(101) surface of α-cristobalite SiO2 with 4.9 Q³ silanols/nm², band of the O-H stretch of weakly hydrogen-bonded OH bonded to Si (one mode per cell) at the reacting site before the step Hf-O-H* + SiMe3(NMe2) → Hf-O-SiMe3* + HNMe2 (earlier: HfCl4 binds at O-H and loses Cl as HCl, then H2O replaces the grafted group's Cl with OH, releasing HCl (three times)), A_cell = 1.6 nm² | GGA-PBEsol (remark: such values missed their lab check in r2SCAN+rVV10) | harmonic wavenumber 3479 cm-1